Simulation summary

NbW3Si8 (Pmmm) | DFT-HSE06 | enthalpy of formation: -0.41 eV per atom